Crystal; Method; Remark; Work of cleaving the perfect crystal on the boundary's planes [J/m²]
Σ3 (110)_1/(114)_2 ATGB (rotation axis [1-10]) in diamond-cubic Si; r2SCAN; not checked against measurements; 3.55
Σ17 STGB with boundary plane (223) and tilt axis [1-10] in cubic rock-salt HfN; r2SCAN; not checked against measurements; 4.93
Σ29 (730)[001] symmetric tilt grain boundary in bcc Fe; r2SCAN; not checked against measurements; 5.00
(10-14)-twin boundary in WC-prototype TaN; r2SCAN; not checked against measurements; 7.70
Σ5 (210)[001] symmetric tilt grain boundary in rutile SnO2; r2SCAN; not checked against measurements; 3.16
hcp Ti (11-22)[1-100] symmetric tilt grain boundary; r2SCAN; not checked against measurements; 4.27
Σ3 [1-10] tilt ATGB in fcc Au with (55-7) and (-1-13) terminating planes; r2SCAN; not checked against measurements; 1.98
the (30-34) twin boundary in WC-type WC; r2SCAN; not checked against measurements; 8.92
the Σ9 (110)/(-7-78)[1-10] asymmetric tilt grain boundary in bcc Ta; r2SCAN; not checked against measurements; 5.54
Sigma 3 (55-1)/(117)[1-10] asymmetrical tilt GB in TaC with the NaCl structure; r2SCAN; not checked against measurements; 5.83
Σ11(441)/(-2-25)[1-10] asymmetric tilt GB in fcc Ag; r2SCAN; not checked against measurements; 2.11
the Σ37 (610)[001] symmetric tilt grain boundary in diamond-cubic Ge; r2SCAN; not checked against measurements; 2.35